DFT results

At the HSE06 level, Lu10O11(SeO3)4 [P1] shows a calculated smallest valence-to-conduction band separation at the same k-point of 5.07 eV, a density ρ of 7.82 g/cm^3 and a ΔE vs. competing phases of 33 meV atom⁻¹.
According to r2SCAN+rVV10, K2NaCoCl6 (potassium sodium cobalt chloride) [C2/m] has a density ρ of 2.65 g/cm^3, a ΔE vs. competing phases of 23 meV atom⁻¹ and a cohesive energy E_c of 3.30 eV atom⁻¹.